First-principles data

formula	space group	system	functional	remark	result	observed
Rh2Ni7	Fmmm	-	DFT-r2SCAN	-	net magnetic moment μ 0.83 μB per atom	-
Au3In2	Fddd	-	DFT-PBEsol	doubtful: it relaxed to a cell whose proportions differ from the given one's by over 8%	density of states N(E) averaged over approximately EF ± 0.2 eV 0.292 states/eV per atom	-
Cu3AsS4	P-43m	-	DFT-HSE06	doubtful: it includes the strain energy of another functional's geometry	formation energy -0.25 eV/atom	Cu3AsS4 (phase not stated): formation enthalpy -172.2 kJ/mol (298 K, EMF)
AmOBr	-	2D sheet	DFT-PBEsol	-	largest local spin magnetic moment μ_spin 5.305 Bohr magnetons	-
Mn2V3AlS8	R-3m	-	r2SCAN+rVV10	-	computed band gap 0.29 eV	-
WPdNi2Ge2	P4mm	-	DFT-r2SCAN	-	density of states N(E) averaged over approximately EF ± 0.2 eV 0.750 states/eV per atom	-
CaTiF6	Fm-3m	(001)-plane biaxial strain: +1%	DFT-HSE06	-	computed Eg (direct) 7.001 eV; elastic strain energy 1.219 meV atom⁻¹; direction-averaged in-plane stress σip (positive for tension) 1.571 GPa	-
MgHgZnTe3	Imm2	-	DFT-PBEsol	-	computed Eg (direct) 0.667 eV	-